{"compound": "hexagonal vanadium aluminum carbide", "space_group": "P6₃/mmc, #194", "system": "bound O–vacancy pair, with the vacancy on the C site,, O coordinated by 6 V", "method": "r2SCAN+rVV10 on rescaled r2SCAN geometries", "remark": "not checked against measurements", "binding energy of interstitial O to the vacancy (positive if they attract, without zero-point energy) [eV]": 1.34, "binding energy of interstitial O to the vacancy (positive if they attract, with zero-point energy from r2SCAN) [eV]": 1.35}
{"compound": "hexagonal niobium disilicide", "space_group": "P6₂22, #180", "system": "bound O–vacancy pair, with the vacancy on the Nb site,, O coordinated by 3 Si", "method": "PBEsol on rescaled r2SCAN geometries", "remark": "not checked against measurements", "binding energy of interstitial O to the vacancy (positive if they attract, without zero-point energy) [eV]": 1.62, "binding energy of interstitial O to the vacancy (positive if they attract, with zero-point energy from r2SCAN) [eV]": 1.62}